Computed values

| Formula | Space group | System | Method | Volume per atom [Å3/atom] |
|---|---|---|---|---|
| La2Ni2Au | Cmmm | - | PET-OMat-S (machine-learned potential) | 21.7 |
| IrRhGe2 | P21/c | superlattice with a 2 + 2 repeat | PBEsol | 15.1 |
| CdPbP2 | I-42d | - | r2SCAN | 27.1 |
| ordered Sc2ZnSe0.5S0.5 | Amm2 | superlattice with a 1 + 1 repeat | PET-MAD-S 1.6 (machine-learned potential) | 19.3 |